First-principles data

With HSE06 with spin–orbit coupling, we obtain for the HgCdTe (Hg content 50%)/MgTe heterojunction, coherently strained to (001)-oriented CdTe a band offset CBM(MgTe) − CBM(Hg0.5Cd0.5Te) of 1.61 eV, a band offset VBM(Hg0.5Cd0.5Te) − VBM(MgTe) of 0.904 eV, a calculated band gap E_g of Hg0.5Cd0.5Te of 0.425 eV and a calculated band gap E_g of MgTe of 2.93 eV.

Calculations on rhombohedral RhF3(10-14)/rhombohedral AlF3(10-14) with r²SCAN+rVV10 yield an interfacial work of separation of 2.96 J/m², a shortest distance across the interface of 1.82 Å and an interface dipole potential of -0.950 eV.

Calculations on R-3m TlErS2(0001) on Amm2 BaTiO3(100) with r²SCAN+rVV10 yield an interfacial work of separation of 0.272 J/m², a shortest distance across the interface of 2.93 Å and an interface dipole potential of -0.254 eV.

With r²SCAN+rVV10, we obtain for chalcopyrite CuAlTe2(103)/cubic Si(100), fit 2 a shortest distance across the interface of 2.40 Å and an interface dipole potential of 0.405 eV.

With r²SCAN+rVV10, we obtain for tetragonal Sn(110)/tetragonal Zr2Si(101) an interfacial work of separation of 2.72 J/m², a shortest distance across the interface of 2.68 Å and a contact potential difference (CPD) of 0.972 eV.

With r²SCAN+rVV10 with HSE06 band edges, we obtain for Pnma Sb2Se3(101) on C2 BaTi2O5(10-1) a band offset VBM(Sb2Se3) − VBM(BaTi2O5) of 1.62 eV and a band offset CBM(Sb2Se3) − CBM(BaTi2O5) of -0.611 eV.

Calculations on monolayer ZrSe3 on Sc(10-10) with r²SCAN+rVV10 (remark: the sheet didn't stay whole) yield a W_ad (unrelaxed) of 5.82 J/m², a vertical distance between the monolayer and the surface of 1.44 Å, a work function Φ of the contact of 3.66 eV and a vacuum-level shift ΔE_vac upon sheet adsorption of 1.66 eV.

Calculations on Ba6SbP3 (space group P2_1/m, #11) with r²SCAN+rVV10 yield a K_0 of 30 GPa.

Calculations on hexagonal CdS(11-20)/triclinic Te3SeO8(001) with r²SCAN+rVV10 yield an interfacial work of separation of 0.232 J/m², a shortest distance across the interface of 2.41 Å and an interface dipole potential of 0.715 eV.

With r²SCAN+rVV10 with HSE06 band edges, we obtain for Pnma GeSe(001) on F-43m ZnS(110) a band offset VBM(GeSe) − VBM(ZnS) of 1.24 eV and a band offset CBM(GeSe) − CBM(ZnS) of -0.833 eV.

With r²SCAN+rVV10 with HSE06 band edges, we obtain for P63/mmc Ti2AlN(0001) on P21/c ZnAs2(010) (remark: this method failed a lab check: a barrier's change between two metals on one substrate) a Φ_Bn of 0.467 eV and a Φ_Bp of 0.413 eV.

With r²SCAN+rVV10, we obtain for hexagonal WN(0001)/cubic InAs(111)A (remark: this method failed a lab check: work of separation) an interfacial work of separation of 3.26 J/m².

With r²SCAN+rVV10, we obtain for Fm-3m GdSb(100) on Fm-3m Cu(111) an interfacial work of separation of 1.93 J/m², a shortest distance across the interface of 2.62 Å and a contact potential difference (CPD) of -0.829 eV.

Calculations on F-43m BN(110) on I4/mmm Rb2HgO2(110), fit 2 with r²SCAN+rVV10 yield an interfacial work of separation of 0.715 J/m², a shortest distance across the interface of 1.43 Å and an interface dipole potential of 1.92 eV.

Calculations on monoclinic HfTe3(001)/fcc Cu(100), fit 3 with r²SCAN+rVV10 yield an interfacial work of separation of 1.13 J/m², a shortest distance across the interface of 2.59 Å and a contact potential difference (CPD) of 0.0572 eV.

Calculations on F-43m AlP(100) on Pnma Sb2Se3(100) with r²SCAN+rVV10 yield an interfacial work of separation of 0.499 J/m², a shortest distance across the interface of 2.46 Å and an interface dipole potential of 0.709 eV.